Calculated properties

TS for the homogeneous vapor-phase exchange of ligands that converts WBr5 and BCl3 into WBr4Cl and BBrCl2, doublet path, step 2 of 2 by ωB97X-D3(BJ) → d(W–Br) for the bond broken by the reaction 2.77 Å, bond order (Mayer) of the W–Br bond broken on going from reactants to products 0.39, d(B–Cl) for the bond broken by the reaction 2.63 Å, bond order (Mayer) of the B–Cl bond broken on going from reactants to products 0.20, W-Cl internuclear distance for the bond formed in going from reactants to products 2.36 Å, Mayer bond order of the W–Cl bond formed in the reaction 0.91